Simulation summary

With vdW-DF3-opt1, we obtain for Cs4BeAs2 (R-3m, rhombohedral) a calculated E_gap of 0.9 eV.
With PBEsol, we obtain for CaInO2Cl (C2/m) a lowest q = 0 optical phonon frequency ν_opt (minus sign if imaginary) of 79.48 1/cm.
Calculations on the (100) surface of CdHgZnS3 (P21) (12.0 Å film) with r²SCAN yield a calculated E_gap of 1.8 eV.
With r²SCAN, we obtain for a Bi-for-Si substitution in titanium disilicide (TiSi2) (P3_212, trigonal) (1 in every 18 substituted) a cell parameter a of 4.771 angstrom, a cell parameter along the c axis of 6.624 angstrom, a ⟨d⟩ from the doped site to its 10 NNs of 2.802 angstrom and a lattice volume change on a per-atom basis of 3.828 %.
With optB88-vdW, we obtain for a two-dimensional crystal of FeMoO4Cl (P4/nmm, tetragonal) (thickness 1 layer) (remark: not the ground state) an energy of cleavage of 0.6 J m-2.
Calculations on a neutral Cd antisite on the Pb site (site 3 of 3) in Pb3CdSn2Se6 (P1, triclinic) (24-site supercell, all Δμ = 0 relative to the elemental phases) with HSE06 yield a formation energy E_f of 0.1 eV.
Calculations on a neutral Cd vacancy (site 1 of 4) in Cd4HgZn3Se8 (Cm, monoclinic) (32-atom supercell) with HSE06 yield a calculated widest band gap in the vicinity of the Fermi level of 1.390 eV and a calculated gap between the highest occupied and lowest unoccupied levels of 0.000 eV.
Calculations on BeCu2I4 (I-42m) with PBEsol yield a Debye temperature from elastic wave velocities of 179.7 K.
With HSEsol, we obtain for Pd5AuAl6(001) surface (P2/m, monoclinic) (6.5 Å thin film) an E_vac − E_F of 4.8 eV.
With PBEsol, we obtain for a Ti-for-Zn substitution in stannite Cu2ZnSiTe4 (1 in every 5 substituted) (remark: doubtful) a substitution energy E_sub of 0.6 eV.
With r²SCAN, we obtain for a neutral S antisite on the Ag site in AgMnTiS4 (Imma, orthorhombic) (28-atom supercell) a DOS within ~0.4 eV of E_F of 0.263 states/eV per atom, a spin polarization around the Fermi energy of 25.56 %, a total spin magnetic moment of the cell of 0.834 Bohr magnetons and a maximum local spin moment of 3.478 Bohr magnetons.
With HSE06, we obtain for BeCu(110) surface (Pm-3m, cubic) (15.1 Å thin film) (remark: doubtful: it includes the strain energy of another functional's geometry) a surface energy σ of 1.8 J m-2.